Within SevenNet-0+D3(BJ) (machine-learned potential), a sheet of Hf2ZrSn2S10 (space group Cm) (2 layers) is found to have a cleavage energy Ecl of 0.37 J m-2.
Within WC, substitutional Sb on the S site (Sb_S) (site 1 of 3) in BeLa3LuS7 (space group P63) (1 in 14) is found to have a net spin magnetization integrated over the cell of 0.999 μ_B and a maximum local spin moment of 0.233 μ_B.
La5TlSe3S (space group Cm) was studied in SOGGA, where its volume equals 27.6 Å^3/atom.
The (11-20) surface of AlInPSb (space group P3m1) (6.4 Å film) was studied in LAK, where its CBM depth below vacuum equals 4.20 eV.
CoNi4Si10 (space group C2/m) was studied in DFT (LDA), where its near-Fermi-level density of states (DOS, window half-width ≈ 0.4 eV) equals 0.236 states/eV per atom.
Substitutional S on the I site (S_I) in cubic antiperovskite IK3O (1 in 7) was studied in DFT-PBEsol, where its a equals 5.200 Å, its average nearest-neighbor distance at the 12-coordinate dopant site equals 3.479 Å and its per-atom volume change ΔV/V0 equals -2.422 %.
The (010) surface of CrCo5 (space group Amm2) (3.7 Å film) was studied in DFT-PBEsol (remark: doubtful), where its total magnetic moment per atom equals 1.08 μ_B/atom.
Within DFT (r2SCAN), neutral interstitial H (H_i) in Mg2OS (space group Pmmn) (32-atom cell) is found to have a greatest distance moved by any host atom of 0.304 Å.